HSE06 hybrid DFT run on ordered Mg0.5Zn0.5Se (space group P-4m2, no. 115), lanthanum-on-zinc substitution (La_{Zn}), an ordered alloy (remark: this charge state isn't settled) finished: distance from the La atom to its nearest neighbour, Se (charge +1) = 2.81 Å, displacement of the La atom from the lattice site (charge +1) = 0.02 Å